* (2×2) phase of fcc-site O on Ir(111) at 1/4 ML coverage, Xe atom (bonded to Ir of the surface) of reacted XeF2 (split into Xe (on Ir) and 2 × F (on Ir)), coverage 0.98 per nm²: r2SCAN ΔSCF on r2SCAN+rVV10 geometries (remark: its lab check passed, but had no case like this; other products may be lower) binding energy of the Xe 3d5/2 photoemission line (zero at the Fermi level, calibrated using one measured line) 669.31 eV
* Ia-3 In2O3 containing 1.9×10²¹ W atoms/cm³ in place of 6.25% of the In atoms, periodic array of neutral dopants, site beside 6 O, at the undoped r2SCAN lattice, site symmetry 2, no spin-orbit coupling: TASK on r2SCAN geometries (remark: the same calculation in HSE06 missed its lab check; another form is close in energy, and other methods may prefer it; the mass is rough, as the band is strongly mixed) optical effective mass of electrons m*_opt 0.547 m₀, unscreened plasma frequency 2.19 eV
* reaction of adsorbed SiCl with adsorbed H to give adsorbed HCl and adsorbed Si on the Si-terminated (112) surface of tetragonal WSi2: r2SCAN+rVV10//rev-vdW-DF2 (remark: the same calculation in rev-vdW-DF2 missed its lab check) activation barrier from reactants adsorbed at infinite separation 1.88 eV
* Pt11Zr9 [I4/m], r2SCAN structure: r2SCAN ⟨vF⟩ 2.95 ×10⁵ m/s
* α-Al2O3 [R-3c], P on Al's site, charge -3, spin 1/2, about C1 symmetry, nucleus: Al with 3 O at 1.79 Å, 2.31 Å from the atom with the most spin: HSE06 (remark: this charge is never the stable one; the isotropic part lacks core polarization) ²⁷Al isotropic hyperfine coupling constant -24.9 MHz, ²⁷Al anisotropic hyperfine constant b (A∥ = a + 2b) -0.41 MHz
* Si (silicon), Se_Si-Sb_Si, net spin 0 μB at charge +1 and 1 μB at charge 0: HISS (remark: it has rearranged away from the named sites; such values missed their lab check) structural relaxation energy of the q = +1 state from the atomic positions of the q = 0 state 0.04 eV, Huang–Rhys factor in charge state +1, starting from the geometry of charge state 0 2.0, effective vibrational quantum ħΩ at charge +1 along the generalized coordinate Q between charge states +1 and 0 22 meV, structural relaxation energy of the q = 0 state from the atomic positions of the q = +1 state 0.04 eV, Huang–Rhys factor in charge state 0, starting from the geometry of charge state +1 1.8, effective vibrational quantum ħΩ at charge 0 along the generalized coordinate Q between charge states +1 and 0 22 meV
* Cu2O(100) with 5.6 bridging OH per nm² (a model of copper's native oxide), reaction Ru(tmm)(CO)3 → Ru(tmm)(CO)2* + CO (Ru(tmm)(CO)3 = tricarbonyl(trimethylenemethane)ruthenium) at a full inhibitor layer of ethanol (bound by EtOH + OH* → C2H5O* + H2O; 5.6 per nm²), less one molecule per cell,, 1.43 nm² cell: optB88-vdW//r2SCAN+rVV10 (remark: not checked against measurements) transition-state energy relative to the separated reactants 1.80 eV, activation barrier from the adsorbed state 2.59 eV, TS energy on the inhibited surface relative to that on the uninhibited surface, each at its best site 1.14 eV, reaction energy to the adsorbed products, relative to the separated reactants 0.61 eV, reaction energy between isolated reactants and isolated products 1.75 eV
* Si2ON2 [Cmc21], interstitial Ti: r2SCAN (remark: the spin is unsure; a lower state may be missing; the guest may have taken a host atom's site) unpaired-electron count n_unp at a net charge of -2 0.0
* a 4-atom W cluster on bare β-Si3N4(0001), lowest form found, unreacted with the surface: r2SCAN+rVV10 (remark: this method missed its lab check; the surface is metastable, as it has a lower form) Eb/n relative to isolated adatoms (positive = attractive) -0.08 eV, E_(N−1) + E1 − EN (adsorbed clusters and isolated adatom) -0.71 eV, per-atom energy with the bulk metal as zero 1.74 eV, cohesive energy per atom of the adsorbed cluster, including its bonding to the surface, vs. free atoms (positive = bound) 6.61 eV
* Si2H6–TiSi2(131) adsorption system (Strukturbericht C54 substrate, Si/Ti termination, Miller indices in the a < b < c setting): detailed balance with unit sticking on optB88-vdW//rev-vdW-DF2 (remark: the same calculation in rev-vdW-DF2 missed its lab check on binding energies) base-10 logarithm of the desorption rate constant in s⁻¹ at 200 °C 0.0, base-10 logarithm of the desorption rate constant in s⁻¹ at 300 °C 2.9, base-10 logarithm of the desorption rate constant in s⁻¹ at 400 °C 4.9
* the reaction Mo(PhMe)2(g) + 10 CH3OH(g) → Mo(s) + 10 CO(g) + 14 CH4(g): optB88-vdW//rev-vdW-DF2 (remark: this method missed its lab check, putting depositions too far uphill) electronic contribution to the reaction energy -0.24 eV, free energy of reaction, ΔGr, at 200 °C and a partial pressure of 1 bar for each gas -10.40 eV, free energy of reaction, ΔGr, at 300 °C and a partial pressure of 1 bar for each gas -12.21 eV, free energy of reaction, ΔGr, at 400 °C and a partial pressure of 1 bar for each gas -14.01 eV
* gaseous Ti(SH)4, name: tetrakis(sulfanyl)titanium: ωB97M-V//ωB97X-D3(BJ) weight of S-centered 3p orbitals in the vertical-ionization hole orbital 93 %, weight of Ti-centered 3d orbitals in the vertical-ionization hole orbital 5 %, r_rms of the orbital vacated on vertical ionisation 2.2 Å
* α-quartz silica [P3_221], Ge_Si-Ge_Si, charge -1, spin 1/2, about C1 symmetry, nucleus: Ge with 4 O at 1.79 to 1.92 Å, part of the defect and with the most spin: HSE06 (remark: this charge is never the stable one; the isotropic part lacks core polarization) isotropic component of the germanium-73 hyperfine tensor -626 MHz, uniaxial part (A∥ − A_iso)/2 of the Ge-73 hyperfine tensor -11.7 MHz
* transition state for the gas-phase ligand-exchange reaction MoO2Br2 + BCl3 → MoO2BrCl + BBrCl2, singlet path, step 2 of 2: ωB97X-D3(BJ) d(B–Br) for the bond formed by the reaction 2.00 Å, MBO of the B–Br bond that forms in the reaction 1.00
* low-density amorphous structure of InGaZnO4 at 5.24 grams per cubic centimetre, O atom (bonded to 3 In and 1 Zn; 2.85 Å from the defect) at an O vacancy (charge 0; the missing O was bonded to 2 In and 2 Zn; nearest metals In at 1.5 Å, Zn at 2.3 Å, In at 2.3 Å, Zn at 3.3 Å and Ga at 3.4 Å): r2SCAN (remark: not checked against measurements; a learned potential made the glass; with the core hole its sign may differ) initial-state ΔBE(O 1s) vs. the O mean in the defect-free film 0.33 eV, defect-induced initial-state shift in the O 1s binding energy of the same atom 0.33 eV
* loss of chlorine from SiClN(C(CH3)(NCH3))(CH3)* to form SiN(C(CH3)(NCH3))(CH3)* and Cl* on the Si-terminated (111) facet of NiSi2: r2SCAN+rVV10//rev-vdW-DF2 (remark: not checked against measurements) ΔrE for separately adsorbed species -0.11 eV
* surface dissociation step AlCl3I* + * → AlCl2I* + Cl* on Al/Sc-terminated Al3Sc(111): harmonic transition-state theory on rev-vdW-DF2 (remark: this method missed its lab check on barriers) log10 k_fwd (s⁻¹) at 200 °C 10.5, log10 k_fwd (s⁻¹) at 300 °C 10.9, log10 k_fwd (s⁻¹) at 400 °C 11.1, log10 kb (s⁻¹ per site, unit coverages) at 300 °C 3.8
* ZnO (zinc oxide), Ti_Zn center, charge +2, no free-carrier scattering, averaged over directions: r2SCAN + T-matrix and Boltzmann transport (remark: this method missed its lab check on dopants that give free carriers; the defect's scattering is probably a little low) defect concentration at which κ_latt(300 K) is 10% below its defect-free value 3.2e+19 per cm³, defect concentration at which κ_latt(300 K) is 50% below its defect-free value 4.5e+20 per cm³
* regular Si-N bond near the interface of nitrided SiO2 on Si(001), 1.5 Å into the amorphous SiO2 from interface 1, total charge 0, reaction: Si-N + HF → Si-F + H-N: HISS (remark: one path at one site in one model; may include a change elsewhere in the stack; not checked against measurements) relative energy of the initial state (zero: separated neutral site and HF gas molecule) 0.39 eV, EFS relative to neutral site + HF(g) -0.40 eV
* two-atom system of uncharged P and Rh in free space, lowest electronic state found, head-on collision, by centre-of-mass energy: scalar-relativistic Hartree-Fock (remark: not checked against measurements) minimum approach distance at an energy of 1 eV 1.881 Å, minimum approach distance at an energy of 3 eV 1.722 Å, minimum approach distance at an energy of 10 eV 1.482 Å, minimum approach distance at an energy of 30 eV 1.253 Å, minimum approach distance at an energy of 100 eV 1.005 Å, minimum approach distance at an energy of 300 eV 0.780 Å
* 3-atom Sn cluster on bare Ta-terminated θ-TaN(0001), lowest form found, unreacted with the surface: RPBE (remark: the same calculation in r2SCAN+rVV10 missed its lab check; a cluster changed between flat and heaped in this method) Eb/n relative to isolated adatoms (positive = attractive) 0.16 eV, E_(N−1) + E1 − EN (adsorbed clusters and isolated adatom) 0.20 eV, cohesive energy per atom of the adsorbed cluster, including its bonding to the surface, vs. free atoms (positive = bound) 4.13 eV
* interstitial O2 molecule in 3:2:1 amorphous In-Ga-Zn oxide (ratio In:Ga:Zn), at a site beside a void where it rests at charge 0 as a triplet O2 molecule, with O bonded to In at 2.63 Å, and O bonded to no metal: HSE06 (relaxed in HSE06) (remark: a learned potential made the glass; not checked against measurements, and a related check on crystals missed; one site in one model) (-2/0) charge transition level below the CBM 0.63 eV, (-1/0) charge transition level below the CBM 1.06 eV, (-2/-1) charge transition level below the CBM 0.21 eV
* ruthenium (0001) bearing a complete H adlayer in the fcc positions, C atom (in CHF2; bonded to H and 2 F, and to Ru of the surface) of reacted CF2 (turned into CHF2 (with H from the slab, on Ru)), coverage 0.99 per nm²: r2SCAN ΔSCF on r2SCAN+rVV10 geometries (remark: its lab check passed, but had no case like this; other products may be lower) binding energy of the C 1s photoemission line (zero at the Fermi level, calibrated using one measured line) 287.11 eV
* oxygen vacancy near the a-ZrO2/a-Al2O3 interface, 5.6 Å into the amorphous ZrO2 from interface 2, at a site bonded to 3 Zr, Fermi level at the VBM of amorphous ZrO2, against O2 molecules: HSE06 (remark: one site in one model; not checked against measurements) E_form(q = 0) 6.05 eV
* non-crystalline In-Ga oxide of metal composition In:Ga = 1:5, O atom (bonded to 3 Ga; 2.88 Å from the defect) at interstitial H (charge -1; as H on metal; nearest metals Ga at 1.6 Å, Ga at 2.6 Å, Ga at 3.1 Å, Ga at 3.2 Å and Ga at 3.3 Å): HSE06 on r2SCAN geometries (remark: such values missed their lab check; a learned potential made the glass; usually not the lowest form at this charge) ¹⁷O QCC (C_Q) 5.96 MHz
* InGaZnO4 (R3m) with Si on 25% of the In sites (3.1×10²¹ cm⁻³), crystal with Ga and Zn in separate layers, periodic array of neutral dopants, at the undoped r2SCAN lattice, no spin-orbit coupling: LAK on r2SCAN geometries (remark: the same calculation in HSE06 missed its lab check) Fermi energy measured from the top of the valence band 3.579 eV, absorption-edge blueshift 1.606 eV, optical effective mass of electrons m*_opt 0.705 m₀, unscreened plasma frequency 2.45 eV
* gas-phase dissociative ionization e⁻ + n-C3F7OCH3 → CH3OCF2CFCF3 + F⁺ + 2 e⁻, parent molecule: heptafluoropropyl methyl ether: B2GP-PLYP-D3(BJ)//ωB97X-D3(BJ) (remark: this method's mean absolute error is over its lab check's limit) thermodynamic threshold energy at 0 K 22.26 eV
* dication [Ga(C2H7O7P2)(H2O)4]²⁺ in water, octahedral, singlet, ligand bound by 2 phosphoryl O, protonated at alcohol O and phosphoryl O ×3; ligand, in any protonation state: 1-hydroxyethane-1,1-diphosphonate: ωB97M-V/SMD//B3LYP-D4 with no outer waters lowest Wiberg bond order from Ga to the ligand's phosphoryl O 0.45, highest Wiberg bond order from Ga to the ligand's phosphoryl O 0.49, smallest Wiberg bond order among the Ga–OH2 bonds 0.38, max Wiberg BO for Ga–aqua bonds 0.39
* gas-phase reaction Ti(CH3)2Cp2 → Ti(CH2)Cp2 + CH4: RPBE//PBE0-D3(BJ) (remark: not checked against measurements) ΔH_rxn at 298 K 41.4 kJ mol⁻¹
* reaction Mo((CH3)3CN)2(N(CH3)2)2* + H* → Mo((CH3)3CN)2(N(CH3)2)* + HN(CH3)2* on Si-terminated tetragonal MoSi2(112): rev-vdW-DF2 (remark: this method puts whole depositions too far uphill) ΔrE for separately adsorbed species -1.14 eV
* gas-phase dissociative ionization e⁻ + SiCl2(OMe2) → SiCl(OMe2) + Cl⁺ + 2 e⁻: CCSD(T)//ωB97X-D3(BJ) (remark: not checked against measurements) thermodynamic threshold energy at 0 K 17.31 eV
* non-crystalline In-Ga oxide of metal composition In:Ga = 2:1, In atom (bonded to 7 O at 2.06 to 2.44 Å), defect-free, quenched sample 2: r2SCAN (remark: such values missed their lab check, which had only other elements; a learned potential made the glass) ¹¹⁵In NMR quadrupolar coupling parameter C_Q -275 MHz, EFG asymmetry parameter η 0.81